[r²SCAN] CoNi2 in C2/m: density of states at the Fermi energy = 1.19 per eV per atom